Calculated properties

compound; case; theory; remark; mean Br-Si ICOHP for added bromine bonded to 1 Si [eV]; mean ICOBI per Br–Si bond, added Br with 1 Si neighbors
clean p(2×2)-reconstructed Si(100) surface with asymmetric (buckled) dimers after uptake of 3.4 Br atoms/nm²; 1.18 nm² supercell; r²SCAN+rVV10; from a provisional projection; -6.36; 0.93